{"compound": "monoclinic HfO2", "system": "Ca dopant on a Hf site paired with a Ti dopant on a Hf site, charge -1, spin 1/2, about C1 symmetry, nucleus: Ti with 6 O at 1.84 to 2.16 Å, part of the defect, 2.78 Å from the atom with the most spin", "method": "DD-PBE0 on HSE06 geometries", "remark": "this charge is never the stable one", "net spin on the atom (in its Voronoi cell) [electrons]": -0.023}